He–Ca pair (neutral atoms, isolated), lowest electronic state located, positive if the negative end points away from Ca
functional: scalar-relativistic r2SCAN
dipole moment at a separation of 2 Å: -2.48 D
dipole moment at a separation of 2.2 Å: -2.41 D
dipole moment at a separation of 2.4 Å: -2.18 D
dipole moment at a separation of 2.6 Å: -1.87 D
dipole moment at a separation of 2.8 Å: -1.53 D
dipole moment at a separation of 3 Å: -1.21 D

gaseous Ta(NEt)(OEt)3
functional: PBE0-D3(BJ)
dipole moment μ: 1.24 D
E_HOMO: -6.78 eV
calculated HOMO-LUMO separation: 6.50 eV
ZPVE: 739.9 kJ mol⁻¹
standard molar entropy S°_m(298 K): 604 J/(mol K)
harmonic vibrational frequency of the most intense IR band: 1164 cm-1

gaseous cyclo[CH2CH2CH2CH2CH2CH2]
functional: PBE0-D3(BJ)
permanent dipole moment: 0.00 D
E_HOMO: -8.30 eV
calculated HOMO/LUMO gap, ΔE(H-L): 8.17 eV
zero-point vibrational energy: 447.7 kJ mol⁻¹
S° at 298 K: 297 J/(mol K)

gaseous MoMeF, name: fluoro(methyl)molybdenum
functional: ωB97M-V without VV10//ωB97X-D3(BJ)
molecular dipole moment: 2.62 D

gaseous CoCp(CO)(N2), name: carbonyl(cyclopentadienyl)(dinitrogen)cobalt
functional: ωB97M-V without VV10//ωB97X-D3(BJ)
remark: a ground state's spin is unsure
molecular dipole moment: 1.45 D

gaseous In(nacnac)3, nacnac: N,N'-dimethyl-2,4-pentanediiminato
functional: PBE0-D3(BJ)
dipole moment μ: 0.02 D
E_HOMO: -4.99 eV
calculated HOMO-LUMO separation: 4.57 eV
ZPVE: 1528.3 kJ mol⁻¹
standard molar entropy S°_m(298 K): 856 J/(mol K)
harmonic vibrational frequency of the most intense IR band: 1561 cm-1

K–Zr pair (neutral atoms, isolated), lowest electronic state located, positive if the negative end points away from Zr
functional: scalar-relativistic r2SCAN
dipole moment at a separation of 0.6 Å: 0.71 D
dipole moment at a separation of 0.7 Å: 2.29 D
dipole moment at a separation of 0.8 Å: 1.13 D
dipole moment at a separation of 0.9 Å: 1.58 D
dipole moment at a separation of 1 Å: 1.00 D
dipole moment at a separation of 1.1 Å: 0.20 D

gaseous ZrCl3(NMe2), name: trichloro(dimethylamido)zirconium
functional: ωB97M-V without VV10//ωB97X-D3(BJ)
molecular dipole moment: 3.63 D

gaseous CH2NMe2, name: dimethylaminomethyl radical
functional: ωB97M-V without VV10//ωB97X-D3(BJ)
molecular dipole moment: 1.28 D

gaseous Mn(MeCp)(CO)3
functional: PBE0-D3(BJ)
dipole moment μ: 3.77 D
E_HOMO: -6.80 eV
calculated HOMO-LUMO separation: 6.32 eV
ZPVE: 368.0 kJ mol⁻¹
standard molar entropy S°_m(298 K): 459 J/(mol K)
harmonic vibrational frequency of the most intense IR band: 2060 cm-1

gaseous Mn(CO)4(NO), from the crystal with space group C2/c, 2 formula units per primitive cell
functional: rev-vdW-DF2
remark: the crystal's bond lengths may be wrong, to judge by measurements
molecular dipole moment: 0.44 D
lowest ω_harm: 47 cm-1
mean distance between bonded manganese and carbon atoms: 1.838 angstrom
mean distance between bonded manganese and nitrogen atoms: 1.684 angstrom

C–Ar pair (neutral atoms, isolated), lowest electronic state located, positive if the negative end points away from Ar
functional: scalar-relativistic r2SCAN
dipole moment at a separation of 1.4 Å: 4.02 D
dipole moment at a separation of 1.5 Å: 3.85 D
dipole moment at a separation of 1.6 Å: 3.59 D
dipole moment at a separation of 1.8 Å: 2.92 D
dipole moment at a separation of 2 Å: 2.25 D
dipole moment at a separation of 2.2 Å: 1.67 D

gaseous W(PF3)4
functional: PBE0-D3(BJ)
dipole moment μ: 3.85 D
E_HOMO: -7.22 eV
calculated HOMO-LUMO separation: 3.72 eV
ZPVE: 113.6 kJ mol⁻¹
standard molar entropy S°_m(298 K): 612 J/(mol K)
harmonic vibrational frequency of the most intense IR band: 877 cm-1

gaseous GaH2(NH2), name: amidodihydridogallium
functional: ωB97M-V without VV10//ωB97X-D3(BJ)
molecular dipole moment: 0.76 D

Ar–Cs pair (neutral atoms, isolated), lowest electronic state located, positive if the negative end points away from Cs
functional: scalar-relativistic r2SCAN
dipole moment at a separation of 1.2 Å: 0.61 D
dipole moment at a separation of 1.3 Å: 0.55 D
dipole moment at a separation of 1.4 Å: -0.56 D
dipole moment at a separation of 1.5 Å: -1.99 D
dipole moment at a separation of 1.6 Å: -1.61 D
dipole moment at a separation of 1.8 Å: -0.49 D

gaseous RhH(C2H4)(acac)(OH), acac: acetylacetonate
functional: ωB97X-D3(BJ)
remark: a species has a lower, rearranged form
molecular dipole moment: 3.86 D